Compound & Case & Functional & Wiberg bond index (WBI) for the Ga-O bond to the departing group & Central Ga atomic charge (IAO) [e] & Leaving-oxygen IAO charge [e] \\
\hline
third intermediate in the aqueous cleavage of the Ga-O bond of Ga(OH)2(H2O)-OSi(OH)3 (a cluster model of a silicate of Ga) by H2O2 (keeping its O-O bond) & 3 further explicit waters, etchant at 1 mol/L, a path on which the metal first binds the new group; at this point: with the bond whole and a new group other than water on the metal & ωB97M-V/SMD//B3LYP-D4 & 0.33 & 1.33 & -0.85 \\